r2SCAN meta-GGA run on Ta4NiIr7 (C2/m), +2% biaxial strain in the (001) plane (remark: without LO-TO splitting) finished: highest Γ-point phonon frequency = 196 cm^-1